Mg4Si3GeN8 (space group P1) by SevenNet-0+D3(BJ) (machine-learned potential) => energy of formation -1.20 eV per atom